Calculated properties

According to DFT (r2SCAN), triclinic Sr3NiAg [P-1] has a density of states within about 0.4 eV of the Fermi level of 0.822 states/eV per atom.
According to MACE-MPA-0+D3(BJ) (machine-learned potential), a nanosheet of rhombohedral scandium iodide [R-3] (3L) has a cleavage energy of 0.25 J/m2.
According to DFT (r2SCAN), the (100) tetragonal Ca4Zn3In surface [I4/mmm] (7.8 Å thick film) has a density of states within about 0.2 eV of the Fermi level of 0.808 states/eV per atom.
According to DFT (r2SCAN), the (11-20) hexagonal W3MoC4 surface [P-6m2] (4.3 Å thick film) has a work function of 4.49 eV.
According to DFT (r2SCAN), the As_N defect in rock salt hafnium nitride (sublattice concentration 1/27) has a density of states within about 0.4 eV of the Fermi level of 0.291 states/eV per atom.
According to hybrid DFT (HSE06), Sr5Ca3Ni2S12 [R32] (remark: doubtful: two programs disagree under PBEsol) has a hole mass (harmonic mean over directions) of 0.676 m_e.
At the HISS level, orthorhombic TaPd3 [Pmmn] shows a density of states within about 0.2 eV of the Fermi level of 0.349 states/eV per atom.
According to r2SCAN+SOC, rhombohedral MgSnP [R-3m] has a formation energy of -0.38 eV/atom.
According to DFT (r2SCAN), the (100) tetragonal Ru3CoAl4 surface [I4/mmm] (10.4 Å thick film) has a surface energy of 2.49 J/m2.
According to DFT-PBEsol, tetragonal BaIn3Bi [I4mm] has a formation energy of -0.34 eV/atom.
According to optB88-vdW, the (001) orthorhombic GaAl2PAs2 surface [Immm] (17.0 Å thick film) (remark: doubtful: it includes the strain energy of another functional's geometry) has a surface energy of 0.79 J/m2.
At the DFT-PBEsol level, the Au_Ag defect (next to 2 Ag, 6 Al, 2 Mo and 2 Nb) in orthorhombic NbMoAg2Al4 [Pmm2] (sublattice concentration 1/8) shows a density of states within about 0.4 eV of the Fermi level of 0.643 states/eV per atom.